Computed values

[RPBE//rev-vdW-DF2] adsorbed CH₃ on Al/Cu-terminated θ-CuAl₂(101), slab area 1.41 × 10⁻¹⁴ cm² per cell (remark: not checked against measurements): average binding energy per adsorbate at 0.7 per nm², with negative meaning bound = -1.79 eV, average binding energy per adsorbate at 2.8 per nm², with negative meaning bound = -1.77 eV, average binding energy per adsorbate at 4.3 per nm², with negative meaning bound = -1.75 eV, average binding energy per adsorbate at 5.7 per nm², with negative meaning bound = -1.63 eV, average binding energy per adsorbate at 7.1 per nm², with negative meaning bound = -1.52 eV